First-principles data

Crystal; Symmetry; System; Functional; Result
CdZnO₂; No. 8; biaxially strained by +2% in the (001) plane, cell otherwise fixed; PBEsol; "mean distance to the nearest neighbour 2.051 Å; shortest distance from Zn to its first shell of neighbours 1.976 Å; longest distance from Zn to its first shell of neighbours 2.039 Å"
GeSb₂Te₄; -; two-dimensional (2D) nanosheet; PBE; "mean distance to the nearest neighbour 2.990 Å; height between the outermost atoms 11.16 Å; lattice constant a 4.268 Å; mean distance from the Sb site to its 6 nearest neighbours 3.102 Å"
CuCrOS; No. 6; shear strain of +3.6% between the [010] and [100] directions; PBEsol; mean distance to the nearest neighbour 2.031 Å
Mo₇CrN₈; No. 8; biaxially strained by -1.5% in the (001) plane, cell otherwise fixed; PBE; "mean distance to the nearest neighbour 2.107 Å; shortest distance from Cr to its first shell of neighbours 2.046 Å; longest distance from Cr to its first shell of neighbours 2.171 Å"
GaSbSTe2; -; sheet; PBE; "mean distance to the nearest neighbour 2.798 Å; height between the outermost atoms 6.922 Å; lattice constant a 3.993 Å; mean distance from the Ga site to its 3 nearest neighbours 2.510 Å"
Hg₃S₂Te; No. 156; constrained to the Cd₃S₂Te lattice; PBEsol; "mean distance to the nearest neighbour 2.569 Å; mean distance from the Hg site to its 4 nearest neighbours 2.627 Å"
InGa₄AsSb₄; No. 160; biaxially strained by +2% in the (0001) plane, cell otherwise fixed; PBEsol; "mean distance to the nearest neighbour 2.657 Å; shortest distance from As to its first shell of neighbours 2.633 Å; longest distance from As to its first shell of neighbours 2.649 Å"
BeAu₄O₆; No. 166; constrained to the BeCu₄O₆ lattice; PBE; "mean distance to the nearest neighbour 1.852 Å; mean distance from the Au site to its first shell of neighbours 2.089 Å"
Nb2VN3; P-6m2; +3.6% biaxial strain in the (0001) plane, other dimensions held; r2SCAN; "mean distance to the nearest neighbour 2.217 Å; shortest distance from Nb to its first shell of neighbours 2.241 Å; longest distance from Nb to its first shell of neighbours 2.261 Å"
NdLaS₆; -; two-dimensional (2D) nanosheet; PBEsol; "mean distance to the nearest neighbour 2.712 Å; height between the outermost atoms 8.436 Å; lattice constant a 3.737 Å; mean distance from the S site to its first shell of neighbours 2.769 Å"
CaCdAsI; No. 25; constrained to the CaZnAsI lattice; PBEsol; "mean distance to the nearest neighbour 2.683 Å; mean distance from the Cd site to its 2 nearest neighbours 2.485 Å"
Sc₂In₂AlN₅; No. 44; shear strain of +2.25% between the [100] and [010] directions; PBE; "mean distance to the nearest neighbour 2.202 Å; shortest distance from In to its first shell of neighbours 2.263 Å; longest distance from In to its first shell of neighbours 2.370 Å"
Cd6HgTe7; R3m; +3% uniaxial strain along [0001], other dimensions held; PBE; "mean distance to the nearest neighbour 2.895 Å; shortest distance from Te to its first shell of neighbours 2.892 Å; longest distance from Te to its first shell of neighbours 2.929 Å"
ScInGa₂O₆; No. 146; biaxially strained by +1.5% in the (0001) plane, cell otherwise fixed; PBEsol; "mean distance to the nearest neighbour 1.999 Å; shortest distance from Sc to its first shell of neighbours 2.066 Å; longest distance from Sc to its first shell of neighbours 2.207 Å"
Ta3VN4O4; Cm; on the lattice of Ta3NbN4O4; r2SCAN; "mean distance to the nearest neighbour 1.897 Å; mean distance from the V site to its 6 nearest neighbours 2.068 Å"
TiSnS₂Se₂; No. 6; constrained to the HfSnS₂Se₂ lattice; PBE+D3(BJ); "mean distance to the nearest neighbour 2.526 Å; mean distance from the Ti site to its 6 nearest neighbours 2.541 Å"
Mn₂NBr; No. 156; constrained to the Co₂NBr lattice; PBEsol; "mean distance to the nearest neighbour 1.973 Å; mean distance from the Mn site to its first shell of neighbours 1.838 Å"
Mn₅S₄Se; No. 8; constrained to the Cd₅S₄Se lattice; PBEsol; "mean distance to the nearest neighbour 2.530 Å; mean distance from the Mn site to its 4 nearest neighbours 2.550 Å"
layered LiCoO2; R-3m; +3% biaxial strain in the (0001) plane, other dimensions held; PBE; "mean distance to the nearest neighbour 2.012 Å; shortest distance from O to its first shell of neighbours 1.962 Å; longest distance from O to its first shell of neighbours 2.162 Å"
H2Mg2SiO5; Imm2; +2% biaxial strain in the (001) plane, other dimensions held; r2SCAN; "mean distance to the nearest neighbour 1.469 Å; shortest distance from Si to its first shell of neighbours 1.626 Å; longest distance from Si to its first shell of neighbours 1.653 Å"
anatase-type ZrO₂; No. 141; +1% strain along the [001] axis, no transverse cell relaxation; PBEsol; "mean distance to the nearest neighbour 2.071 Å; shortest distance from O to its first shell of neighbours 2.071 Å; longest distance from O to its first shell of neighbours 2.157 Å"
zinc-blende AlP; F-43m; +1.6% uniaxial strain along [110], other dimensions held; PBEsol; "mean distance to the nearest neighbour 2.375 Å; shortest distance from Al to its first shell of neighbours 2.375 Å; longest distance from Al to its first shell of neighbours 2.385 Å"
skutterudite FeSb₃; -; shear strain of +1.5% between the [110] and [001] directions; PBEsol; "mean distance to the nearest neighbour 2.509 Å; shortest distance from Sb to its first shell of neighbours 2.507 Å; longest distance from Sb to its first shell of neighbours 2.516 Å"
Ga₂AsSb; No. 156; constrained to the In₂AsSb lattice; PBE; "mean distance to the nearest neighbour 2.714 Å; mean distance from the Ga site to its 4 nearest neighbours 2.770 Å"